Computed values

1. TiWAl [P-6m2], at 2.5 GPa: GGA-PBEsol volume strain εV -1.413 %
2. SnHfPb₂O₆ [I4mm], P = 2 GPa: GGA-PBEsol volume strain εV -1.270 %
3. SbTe₃ [R3m], P = 8 GPa: GGA-PBEsol volume strain εV -13.37 %
4. InGaSb2 [P3m1], at 6 GPa: GGA-PBEsol volume strain εV -9.748 %
5. D022 Al₃Nb [I4/mmm], P = 3 GPa: GGA-PBE volume strain εV -2.229 %
6. SnSi₄C₃Ge₂ [P3m1], P = 10 GPa: GGA-PBEsol volume strain εV -7.210 %
7. NbTaS₅ [I4mm], P = 1 GPa: GGA-PBEsol volume strain εV -1.804 %
8. Al₂Cd₄AgIr [R3m], P = 10 GPa: GGA-PBEsol volume strain εV -10.14 %
9. Mo₃TaN₄ [R3̄m], P = 3 GPa: GGA-PBE volume strain εV -0.910 %
10. MgZnO2 [R3m], at 8 GPa: GGA-PBEsol volume strain εV -5.226 %
11. WRuCN [P6̄m2], P = 3 GPa: GGA-PBEsol volume strain εV -0.842 %
12. BaSnGe3O9 [P-6c2], at 16 GPa: GGA-PBEsol volume strain εV -11.57 %
13. HfSn3O6 [P4/mmm], at 2 GPa: GGA-PBEsol volume strain εV -1.112 %
14. PbGeCSi [P3m1], P = 6 GPa: rev-vdW-DF2 volume strain εV -8.366 %
15. InSc₂YN₄ [P4mm], P = 7.5 GPa: GGA-PBE volume strain εV -4.020 %
16. glaserite-type K₁.₅Na₀.₅CrO₄, P = 1.5 GPa: r²SCAN volume strain εV -3.824 %
17. H-phase Ti₂CS, P = 2 GPa: GGA-PBE volume strain εV -1.089 %
18. ordered In₀.₅Ga₀.₅AlO₃ [R3], P = 6 GPa: GGA-PBE volume strain εV -2.861 %
19. layered perovskite MoSr₂O₄, P = 12 GPa: GGA-PBEsol volume strain εV -6.581 %
20. Nb₃Ti₄ZrN₈ [R3m], P = 20 GPa: r²SCAN volume strain εV -5.745 %
21. Sn₄Si₄C₅Ge₃ [P3m1], P = 1.5 GPa: rev-vdW-DF2 volume strain εV -1.826 %
22. Co₉NbTa₂ [P4/mmm], P = 10 GPa: GGA-PBE volume strain εV -3.710 %
23. FeMnCdPb [P4mm], at 1.5 GPa: GGA-PBEsol volume strain εV -1.732 %
24. AlLuSc₂O₆ [P6̄m2], P = 1.5 GPa: r²SCAN volume strain εV -0.822 %